Crystal	Case	Theory	Remark	Solute segregation energy to the lowest-energy site from a substitutional site in bulk Ru (negative if bound) [eV]
Cu at the [1$\bar{2}$10](10$\bar{1}$1) STGB in hcp Ru (tilt axis [1$\bar{2}$10], boundary plane (10$\bar{1}$1))	one solute per 0.66 nm² of boundary area	r2SCAN	this method missed its lab check	-0.54